Al$_{3}$GaIn$_{2}$P$_{6}$ in P3m1, no. 156 was studied in B3PW91, where its calculated largest spacing between adjacent energy levels near the Fermi level equals 2.322 eV and its calculated energy separation between the highest filled and lowest empty states equals 2.322 eV.
Within HSE06, Sc$_{5}$YP$_{6}$ in C2/m, no. 12 is found to have a calculated band gap of 0.00 eV.